First-principles data

With rev-vdW-DF2, we obtain for PtAl [R-3m, #166] an electronic DOS in a window of about ±0.2 eV centered on the Fermi energy of 0.352 states/eV per atom and a ⟨v_F⟩ of 8.532 10⁵ m/s. Calculations on purple plague (AuAl2) [Fm-3m] (+2% biaxial strain in the (111) plane, other dimensions held) with DFT-LDA yield an electronic DOS in a window of about ±0.2 eV centered on the Fermi energy of 0.310 states/eV per atom, a ⟨v_F⟩ of 10.70 10⁵ m/s, a strain-induced change in total energy of 11.11 meV/atom and a mean in-plane stress σ_∥ (positive = tensile) of 4.949 GPa. Calculations on V7Mo2 [C2/m, #12] with r2SCAN meta-GGA yield an electronic DOS in a window of about ±0.2 eV centered on the Fermi energy of 1.304 states/eV per atom. Calculations on BaZnAlGa2 [Imm2, #44] with DFT-LDA yield an electronic DOS in a window of about ±0.2 eV centered on the Fermi energy of 0.345 states/eV per atom. Calculations on MnFe [Cmmm, #65] (under biaxial strain of +2.4% in the (010) plane) with DFT (PBEsol) (remark: doubtful) yield an electronic DOS in a window of about ±0.2 eV centered on the Fermi energy of 0.959 states/eV per atom, a max. atomic spin moment m_s of 1.524 μB, a strain-induced change in total energy of 10.12 meV/atom, a mean in-plane stress σ_∥ (positive = tensile) of 6.281 GPa and a spin polarisation of the electronic states near the Fermi level of -9.26 %. Calculations on Sc2NiAl4Ge2 [I4/mmm, #139] with LAK yield an electronic DOS in a window of about ±0.2 eV centered on the Fermi energy of 0.322 states/eV per atom. Calculations on Sc6C2N [C2/m] with r2SCAN meta-GGA yield an electronic DOS in a window of about ±0.2 eV centered on the Fermi energy of 0.464 states/eV per atom. Calculations on Sc2NiGa2 [Amm2, #38] with DFT (PBEsol) yield an electronic DOS in a window of about ±0.2 eV centered on the Fermi energy of 0.664 states/eV per atom.